At the BLYP+D3 level, a (100)-oriented surface of LiCl₂ (P1̄) (d_slab = 14.0 Å) shows a VBM depth below vacuum of 6.70 eV.
According to HSE06, Ta substituting for Cu in delafossite CuAlO2 (R-3m) (11.1% Ta) (remark: doubtful) has a computed largest Eg near the Fermi energy of 1.083 eV.
According to LDA, a (111)-oriented surface of CdO (Pm3̄n) (d_slab = 5.4 Å) has a computed Eg^dir of 1.202 eV. When bulk CdO (rocksalt, Fm-3m) is measured, the smallest direct gap is 2.3 eV (optical band gap).
At the r²SCAN level, Sc₂Mo₂Cr₇Co (P2₁) (mid pair) shows an electronic DOS in a window of about ±0.4 eV centered on the Fermi energy of 0.963 states/eV per atom and a pair interaction energy E_int (negative values indicate attraction) of -0.164 eV.
According to r²SCAN, Ni3CuAl6 (P3m1) has an electronic DOS in a window of about ±0.4 eV centered on the Fermi energy of 0.215 states/eV per atom.
At the HSEsol level, a (100)-oriented surface of Ag₂In₃ (C2/m) (d_slab = 9.0 Å) (remark: doubtful: it includes the strain energy of another functional's geometry) shows a γ_surf of 0.49 J m-2.
According to PBEsol+D3(BJ), a (100) film of CsHSe (about 10 Å thick (on the ordered crystal's own axes), with Na for the outermost Cs) has a conduction band minimum below the vacuum level of 2.14 eV.
At the optB88-vdW level, a (100)-oriented surface of BaI₄ (P1̄) (d_slab = 23.0 Å) shows a computed Eg^dir of 1.530 eV.
At the WC level, the (0001) surface of Pd3Zn2Al2 (R-3m) (20.4 Å film) shows a work function φ of 3.91 eV.
At the HISS level, Zn₃S₂Te (P3m1) shows a computed band-gap energy of 1.57 eV.
At the LDA level, a neutral vacancy on the Al sublattice (site 3 of 3) in Ga₃Al₃P₄As₂ (P3m1) (48-atom host supercell, chemical potentials taken from the elemental phases) (remark: doubtful: it includes the strain energy of another functional's geometry) shows an E_f of 4.02 eV.
According to r²SCAN, ZrPd₃Hg₄ (I4/mmm) (remark: doubtful: the cell and its end members may not have kept one structure) has a mixing energy relative to ZrHg and PdHg in the P4/mmm structure of 129.0 meV/atom.
According to HSE06, a (010)-oriented surface of Y₂CrMnO₆ (P2₁/c) (d_slab = 5.6 Å) (remark: not the ground state) has a computed band-gap energy of 2.81 eV.
At the r²SCAN level, the (11-20) surface of BaRhBiO6 (P312) (10.8 Å film) shows a magnetic moment per atom of 0.11 μB/atom.
According to HSEsol, a (112̄0)-oriented surface of AuInSb (P3m1) (d_slab = 10.1 Å) has a work function φ of 4.58 eV.
At the PBEsol level, Sc3HfCu2 (P4/mmm) shows a compression modulus of 91 GPa.